First-principles data

r2SCAN predicts that cleavage fracture along a (111) sheet of H_i defects in Ir [#225] (31.27 H nm⁻² = 2 H per 2D primitive cell, cell charge q = 0, layer spacing d = 2.22 Å at the cut, H-bearing surface relaxed after cleavage) has a net Bader charge of hydrogen of -0.03 e, a shorter of the 2 distinct H–Ir nearest-neighbour distances of 1.582 Å, a nearest-neighbor H–Ir distance (larger of 2 distinct values) of 1.583 Å and a height h_H above the highest host surface atom of 1.58 Å.
r2SCAN predicts that cleavage through a sheet of interstitial H in the (111) plane of C [Fd-3m] (9.12 H per nm² or 1 per 2 primitive cells of the plane, neutral cell, cut between atomic planes 1.54 Å apart, with H in the crystal before cleaving) (remark: the guests' form in the crystal is probably only metastable) has a net Bader charge of hydrogen of 0.13 e, a minimum H-C distance of 1.202 Å, a magnetic moment on the H atom of 0.03 μ_B and a dilation normal to the plane of the sheet of 0.50 Å.